Computed values

compound, symmetry, method, rigidity modulus [GPa], Young's modulus E [GPa]
monoclinic Na2OHI, #12, PBE, 3, 8
hexagonal Be3Fe, #194, PBE, 71, 183
cubic MnCr, #227, r²SCAN, 52.8, 132
LaTaO4, Cmcm, PBE, 63.3, 164
Y3ZrRh4, P4/mmm, r²SCAN, 39.1, 106
KGdTe4, P4/nbm, r²SCAN, 17.7, 44
orthorhombic HgBa2As2, #72, r2SCAN+rVV10, 17, 45
monoclinic PdTa2Se, #12, r²SCAN, 80, 207
monoclinic AlLi5S4, #11, PBE, 14, 37
cubic BiLiCs2F6, #225, r²SCAN, 13, 36
tetragonal ordered Mg0.5Hg1.5Zr, #123, r²SCAN, 32, 85
orthorhombic CrVTa, #74, r²SCAN, 98.9, 260